Crystal, Symmetry, Case, Functional, Remark, ΔEf [eV/atom]
C7H8N4Se, P21, -, rVV10, -, -0.04
Ir3Pd5, P4/mmm, -, TPSS, doubtful: it includes the strain energy of another functional's geometry, 0.14
NiFe₂Mn₃, "P3m1, #156", -, AM05, doubtful: it includes the strain energy of another functional's geometry, 0.47
NbZr₂Sb, "P4/mmm, #123", -, DFT (LDA), doubtful: it includes the strain energy of another functional's geometry, -0.41
CrCaF₆, "R3̄m, #166", -, DFT (r2SCAN), -, -3.23
FeBa₂F₆, "I4/mmm, #139", in the ferromagnetic phase, r2SCAN-L, doubtful: it includes the strain energy of another functional's geometry, -3.41
CdNbO3, R-3, -, hybrid DFT (HSE06), doubtful: it includes the strain energy of another functional's geometry, -2.06
Ba₂SH₂, "I4/mmm, #139", -, DFT-PBEsol, -, -1.13